{"formula": "a-InGaZnO4 (low density, 4.75 g/cc)", "case": "Ga atom (bonded to 4 O at 1.82 to 1.97 Å), no defects, quench #1", "xc": "DFT-r2SCAN", "remark": "such values missed their lab check; a learned potential made the glass", "quadrupole coupling C_Q of ⁷¹Ga [MHz]": 18.9, "field-gradient asymmetry η": 0.41}